Simulation summary

Compound & Space group & Functional & Calculated band gap [eV] & expt. \\
\hline
L21 AlCu2Mn & - & DFT-r2SCAN & 0.00 & band gap 0 eV (Heusler, metallic, no gap) \\
GeNa2O4Zn & Pc & DFT-HSE06 & 4.54 & - \\